DFT results

4H-silicon carbide, tungsten-on-carbon substitution, 4H polytype, hexagonal (h) C site, charge +2, W relaxed off the site, like an interstitial beside a vacancy by HSE06 hybrid DFT (remark: from a small supercell, whose images affect the defect strongly) → distance from W to C (the 3rd to 4th nearest C among the neighbors of W and of its starting site) 2.38 Å, stretching force constant between W and C (the 3rd to 4th nearest C among the neighbors of W and of its starting site) 4.3 eV/Å², distance from W to Si (the 4th to 5th nearest Si among the neighbors of W and of its starting site) 2.46 Å, stretching force constant between W and Si (the 4th to 5th nearest Si among the neighbors of W and of its starting site) 8.9 eV/Å², distance from W to Si (the 6th nearest Si among the neighbors of W and of its starting site) 3.29 Å, stretching force constant between W and Si (the 6th nearest Si among the neighbors of W and of its starting site) -2.6 eV/Å²